{"compound": "substitutional Hf on the Si site near the Si(001) surface covered with HfO2", "system": "1.3 Å into the Si from interface 2, the lower (001) face of Si against HfO2, at a site bonded to 4 Si", "method": "HISS", "remark": "one site in one model; includes a wider rearrangement of the stack", "transition level above valence band of Si (0/-2) [eV]": 1.38}
{"compound": "H-decorated N_Si near the interface of SiO2 on Si(001), interface model 3", "system": "at a depth of 0.8 Å in amorphous SiO2 from interface 1", "method": "HISS", "remark": "one site in one model; one charge is only metastable; the passivant doesn't stay bonded at the defect; its depth differs with its charge; the same calculation in HSE06 missed its lab check", "transition level above valence band of Si (+2/0) [eV]": -0.73, "transition level above valence band of Si (+1/0) [eV]": -1.61}
{"compound": "N on Si's site with added H near the interface of Si2N2O on Si(001)", "system": "3.9 Å into the Si from interface 1", "method": "HISS", "remark": "one site in one model; an unsure charge correction; the same calculation in HSE06 missed its lab check", "transition level above valence band of Si (+2/+1) [eV]": 0.24}
{"compound": "O vacancy near the interface of HfO2/SiO2 on the (001) surface of Si", "system": "a-SiO2, 0.1 Å from interface 1 = upper Si(001) surface in contact with SiO2", "method": "HSE06", "remark": "one site in one model; one charge is only metastable; this method missed its lab check", "transition level above valence band of Si (0/-1) [eV]": 3.13, "transition level above valence band of Si (0/-2) [eV]": 2.32, "transition level above valence band of Si (-1/-2) [eV]": 1.50}
{"compound": "regular Si-Si bond with 2 added H atoms near the Si4O5N2/Si(001) interface", "system": "depth in Si = 1.0 Å, relative to interface 1", "method": "TASK", "remark": "one site in one model; a metastable level in HSE06; its rebonding leaves an atom further out short of a bond; the defect moves or rebonds away from this site; the same calculation in HSE06 missed its lab check", "transition level above valence band of Si (+2/+1) [eV]": 0.33}